Task: estimate the DFT (PBEsol) result for AgY₂Se (space group Cmcm, no. 63).
Answer: bulk modulus B 79 GPa

Task: estimate the DFT (PBEsol) result for Zn2SeTe (space group Cm).
Answer: bulk modulus B 57 GPa

Task: estimate the MACE-MPA-0 (machine-learned potential) result for RuCs₂Cl₄Br₂ (space group I4/mmm, no. 139).
Answer: bulk modulus B 8 GPa

Task: estimate the PET-MAD-S 1.6 (machine-learned potential) result for WNa₃O₃F₃ (space group R3, no. 146).
Answer: bulk modulus B 52 GPa

Q: What does SevenNet-l3i5 (machine-learned potential) give for FeMn₂B₂ (space group P4/mbm, no. 127)?
A: The bulk modulus B is 236 GPa.

Q: What does DFT (PBEsol) give for La2Ta2O5Se2 (space group I4/mmm)?
A: The bulk modulus B is 125 GPa.

Q: What does PET-MAD-S 1.6 (machine-learned potential) give for GaAlCuTi₆ (space group P-6, no. 174)?
A: The bulk modulus B is 113 GPa.

Q: What does SevenNet-0 (machine-learned potential) give for AuPdNiTa (space group F222, no. 22) (remark: doubtful: it relaxed to a cell whose proportions differ from the given one's by over 8%)?
A: The bulk modulus B is 206 GPa.

Q: What does DFT (PBEsol) give for CoPTe (space group Pbca, no. 61)?
A: The bulk modulus B is 136 GPa.

Q: What does MACE-MPA-0 (machine-learned potential) give for Sn₈NiMn₃ (space group P422, no. 89) (remark: not the ground state)?
A: The bulk modulus B is 56 GPa.

Q: What does PET-MAD-S 1.6 (machine-learned potential) give for Ag₅Zr (space group P4/mmm, no. 123)?
A: The bulk modulus B is 90 GPa.

Q: What does PET-MAD-S 1.6 (machine-learned potential) give for In₆NP₃As₂ (space group Cm, no. 8)?
A: The bulk modulus B is 68 GPa.

Task: estimate the DFT (PBEsol) result for MoTa₂ (space group P4/nmm, no. 129).
Answer: bulk modulus B 229 GPa

Q: What does MACE-MPA-0 (machine-learned potential) give for GaFe₆ (space group R-3m, no. 166)?
A: The bulk modulus B is 179 GPa.

Task: estimate the DFT (PBEsol) result for Ti₆TeSe (space group Pm-3, no. 200).
Answer: bulk modulus B 125 GPa

Q: What does DFT (PBEsol) give for PtRu₂W (space group Cmcm, no. 63)?
A: The bulk modulus B is 339 GPa.

Q: What does PET-OMat-S (machine-learned potential) give for VAgAl2 (space group P4/mmm)?
A: The bulk modulus B is 118 GPa.

Task: estimate the BEEF-vdW result for VNbZrCaO₈ (space group I-4m2, no. 119).
Answer: bulk modulus B 128 GPa

Q: What does PET-MAD-S 1.6 (machine-learned potential) give for ZrRhSb (space group F-43m)?
A: The bulk modulus B is 135 GPa.

Q: What does r2SCAN meta-GGA give for Ag₂Rh₂CaSr₃N₂ (space group Fmmm, no. 69)?
A: The bulk modulus B is 71 GPa.

Q: What does PET-MAD-S 1.6 (machine-learned potential) give for Au₄Sr₂Ba₂AsP₃ (space group C2, no. 5)?
A: The bulk modulus B is 63 GPa.

Task: estimate the DFT (PBEsol) result for YS₂ (space group C2/m, no. 12).
Answer: bulk modulus B 77 GPa

Q: What does DFT (PBEsol) give for AuK₅I₄ (space group I4/mmm, no. 139)?
A: The bulk modulus B is 12 GPa.

Q: What does DFT (PBEsol) give for Pd₈Nb (space group I4/mmm, no. 139)?
A: The bulk modulus B is 212 GPa.

Task: estimate the HSEsol result for GaAl₂Zn₃Hf (space group C2/m, no. 12).
Answer: bulk modulus B 90 GPa

Q: What does PET-OMat-S (machine-learned potential) give for BiHgAs (space group P3m1, no. 156) (remark: doubtful: it relaxed to a cell whose proportions differ from the given one's by over 8%)?
A: The bulk modulus B is 27 GPa.

Q: What does HSE06 hybrid DFT give for perovskite CuRbF₃ (space group I4/mcm, no. 140)?
A: The bulk modulus B is 35 GPa.

Task: estimate the MACE-MPA-0 (machine-learned potential) result for PtRbO₆I (space group P312, no. 149).
Answer: bulk modulus B 44 GPa

Q: What does PET-OMat-S (machine-learned potential) give for Al₄GaP₂As₃ (space group Imm2, no. 44)?
A: The bulk modulus B is 71 GPa.

Task: estimate the SevenNet-0 (machine-learned potential) result for RuIr2Co2 (space group R-3m).
Answer: bulk modulus B 277 GPa

Task: estimate the MACE-MPA-0 (machine-learned potential) result for ZnRu₂W (space group P4/mmm, no. 123).
Answer: bulk modulus B 238 GPa

Task: estimate the DFT (PBEsol) result for WRu3Al2 (space group P4/mmm).
Answer: bulk modulus B 246 GPa